{"compound": "cobalt monoselenide", "space_group": "R-3m, rhombohedral", "system": "free-standing 2D crystal, 2 ML", "method": "LDA", "work function [eV]": 4.6}